DFT results

compound & space group & case & theory & result \\
\hline
ordered WSe₀.₅Te₁.₅ & C2/m & - & LDA & enthalpy of formation -0.12 eV per atom \\
CO2 & P6222 & at 6 GPa & AM05 & average electron effective mass 1.14 m₀ \\